r2SCAN gives Ba₂YbNbO₆ in Fm3̄m (remark: the magnetic order is undecided) a net moment of 0.10 μB/atom.
r2SCAN gives PrPd₃O₄ in Pm3̄n (remark: 4f moments left out) a net moment of 0.00 μB/atom.
r2SCAN predicts that NaTaN₂ in I4̄2d has a net moment of 0.00 μB/atom.
r2SCAN gives Lu₄MgGe₄ in Pnma a net moment of 0.00 μB/atom.
r2SCAN predicts that Ta₃S₄ in P6₃/m has a net moment of 0.00 μB/atom.
r2SCAN predicts that Zr₂TaC₂ in C2/m has a net moment of 0.00 μB/atom.
r²SCAN+rVV10 gives Sr₃P₄ in Fdd2 a net moment of 0.00 μB/atom.
r²SCAN+rVV10 predicts that SrCaCl₄ in I4₁/a has a net moment of 0.00 μB/atom.
HSE06 predicts that La₂SiP in Cmcm has a net moment of 0.00 μB/atom.
HSE06+D3 predicts that Cu₂BeSnTe₄ in I4̄ has a net moment of 0.00 μB/atom.
r2SCAN predicts that Mg₂TeO₅ in Cmcm has a net moment of 0.00 μB/atom.
r2SCAN predicts that Zr₂Ni₃ in Fdd2 has a net moment of 0.00 μB/atom.
r2SCAN predicts that Sc₂GaGe in Amm2 has a net moment of 0.00 μB/atom.
r2SCAN predicts that Y₂Ni₃ in Cmce has a net moment of 0.00 μB/atom.
r2SCAN predicts that BiSc₂O₂ in I4/mmm has a net moment of 0.00 μB/atom.
r²SCAN+U gives CrTiSbO₆ in P4₂nm a net moment of 0.00 μB/atom.
r²SCAN+rVV10 predicts that HoMgFe2Co2 in Imm2 (remark: 4f moments left out) has a net moment of 1.22 μB/atom.
HSEsol predicts that Cd2SeS in P3m1 has a net moment of 0.00 μB/atom.
r2SCAN predicts that Ca₃UN₄ in I4/mmm has a net moment of 0.00 μB/atom.
r2SCAN predicts that Li₂IrIn in F4̄3m has a net moment of 0.00 μB/atom.
r²SCAN+rVV10 predicts that Hg₅Pb in Pmmn has a net moment of 0.00 μB/atom.
r²SCAN+rVV10 gives Bi₂O₂S in Pnnm a net moment of 0.00 μB/atom.
r2SCAN gives ZrPt₈ in I4/mmm a net moment of 0.00 μB/atom.
r²SCAN+rVV10 gives SrYF₅ in C2/c a net moment of 0.00 μB/atom.